Computed values

With TASK, we obtain for a neutral Al monovacancy (V_Al) (site 1 of 2) in LaFeAl2O6 [R3] (40-atom cell) (remark: not the ground state) a total magnetic moment per cell of 17 Bohr magnetons and a largest local magnetic moment (spin contribution) of 4.038 Bohr magnetons.
With DFT-r2SCAN, we obtain for Mg2Pt (101) [I4/mcm] (6.3 Å film) a vacuum work function of 3.9 eV.
Calculations on La3Sb2S (10-10) [P-3m1] (11.5 Å film) with DFT-r2SCAN yield a calculated energy gap of 0.0 eV.
Calculations on a sheet of C [P6/mmm] (1 layer) with DFT (LDA) yield a calculated energy gap of 0.0 eV. Experiment gives C (graphene) a band gap of 0.5 eV (monolayer, film, epitaxial layer periodically bonded to SiC substrate, grown at 1360 C; not free-standing graphene, angle-resolved photoemission).
Calculations on a neutral Co monovacancy (V_Co) in RuCoAl [F-43m] (24-atom cell) with DFT-PBEsol yield an electronic DOS in a window of about ±0.4 eV centered on the Fermi energy of 0.992 states/eV per atom, a DOS spin polarization near EF of -4.74 %, a total magnetic moment per cell of 15.52 Bohr magnetons and a largest local magnetic moment (spin contribution) of 1.597 Bohr magnetons.
Calculations on Zn substituting for Se (Zn_Se) (site 2 of 2) in rhombohedral indium monoselenide (1 in 14) with r2SCAN+D3(BJ) (remark: doubtful) yield a substitution energy of 3.4 eV.
Calculations on Ga5PSb4 [I-4] with DFT (LDA) yield a calculated energy of the lowest unoccupied state relative to the highest occupied state of 0.128 eV.
Calculations on Ge substituting for C (Ge_C) in Sc4C3 [I-43d] (1 in 12) with DFT-PBEsol yield a substitution energy of 1.0 eV.